| Crystal | Symmetry | System | Method | Remark | E_f [eV per atom] |
|---|---|---|---|---|---|
| Y6Au4AlGa | No. 139 | - | vdW-DF | doubtful: it includes the strain energy of another functional's geometry | -0.8 |
| ThOI2 | No. 160 | ultrathin sheet, 1 layer | DFT (LDA) | doubtful: it includes the strain energy of another functional's geometry | -2.6 |
| K4IBrCl2F4 | No. 38 | - | hybrid DFT (HSE06) | - | -1.9 |
| SrCaNCl | R3m | - | DFT (LDA) | doubtful: it includes the strain energy of another functional's geometry | -1.8 |
| FeCo3Ga2 | No. 123 | - | hybrid DFT (HSE06) | doubtful: it includes the strain energy of another functional's geometry | -0.3 |
| Pd8SbP2 | C2/m | - | PET-OMAD-S (machine-learned potential) | - | -0.5 |
| K2IrCl2Br4 | C2/m | - | hybrid DFT (HSE06) | doubtful: it includes the strain energy of another functional's geometry | -1.2 |
| Hf4Ru3Ir | No. 139 | - | hybrid DFT (HSE06) | doubtful: it includes the strain energy of another functional's geometry | -1.0 |
| Ba4Mo2S5O3 | C2/m | - | DFT-PBEsol | - | -1.9 |
| In5Ga2Sb7 | No. 22 | - | PET-MAD-S 1.6 (machine-learned potential) | - | 0.0 |
| MgMn2Cl6 | C2/m | sheet, 1 layer | rVV10 | not the ground state | -1.5 |
| Ca3ZnAl3Sn2 | No. 189 | - | DFT (r2SCAN) | - | -0.5 |
| CsRbNbI6 | No. 216 | - | DFT-PBEsol | - | -1.1 |
| Sr2GeAsSb | No. 2 | - | rVV10 | doubtful: it includes the strain energy of another functional's geometry | -0.7 |
| Ti6MoW3Rh2 | No. 107 | - | PET-OMat-S (machine-learned potential) | - | -0.3 |
| NbAuAl | I4mm | - | MS0 | doubtful: it includes the strain energy of another functional's geometry | -0.4 |
| Sr2SbSnP | No. 11 | - | DFT (r2SCAN) | - | -0.9 |
| Ti3CN2 | No. 63 | - | MACE-MPA-0 (machine-learned potential) | - | -1.5 |
| Ba2As3P3 | Cm | - | mBEEF | - | -0.7 |
| BaSr8MgLa2 | No. 44 | - | SevenNet-l3i5 (machine-learned potential) | - | 0.1 |
| Hf3Cu4Ge2 | P-62m | - | r2SCAN-L | - | -0.4 |
| Sc4In3N7 | No. 146 | - | DFT (r2SCAN) | - | -1.2 |
| ScMn3S4 | Pm-3m | - | DFT-PBEsol | not the ground state | -0.9 |
| ZnGa2Po3Te | Cm | - | DFT-PBEsol | - | -0.2 |